{"compound": "Na4MgZnCl4Br4", "space_group": "Immm", "method": "DFT-HSE06", "calculated band gap [eV]": 4.75}
{"compound": "(1 1 0)-oriented AlAg4La5 surface", "space_group": "#123", "system": "thickness t = 10.6 Å", "method": "DFT-HSE06", "calculated band gap [eV]": 0.00}
{"compound": "MoInO4", "space_group": "P21/c", "method": "DFT-HSE06", "calculated band gap [eV]": 0.81}
{"compound": "V2MnPd8", "system": "(100) film, about 13 Å thick (on the ordered crystal's own axes), with Ag for the outermost Pd", "method": "DFT-HSE06", "calculated band gap [eV]": 0.00}
{"compound": "TiAg5", "space_group": "P4/mmm", "method": "DFT-HSE06", "calculated band gap [eV]": 0.00}
{"compound": "MoMgSe4", "space_group": "#13", "method": "DFT-HSE06", "calculated band gap [eV]": 0.00}
{"compound": "Ni2Y2Si", "space_group": "#12", "method": "MS-B86bl", "calculated band gap [eV]": 0.00}
{"compound": "Sr4Zn2As2BiSb", "space_group": "Cm", "method": "DFT-HSE06", "calculated band gap [eV]": 0.65}
{"compound": "Li2TeCl6", "space_group": "#162", "method": "vdW-DF3-opt1", "calculated band gap [eV]": 2.77}
{"compound": "HgB2SnO6", "space_group": "#148", "method": "SCAN+rVV10", "calculated band gap [eV]": 2.28}
{"compound": "AlZnTi3", "space_group": "#63", "method": "DFT-r2SCAN", "calculated band gap [eV]": 0.00}
{"compound": "(1 0 1)-oriented SnHg2Rb2I4 surface", "space_group": "#139", "system": "thickness t = 6.3 Å", "method": "rMS-RPBEl", "calculated band gap [eV]": 1.13}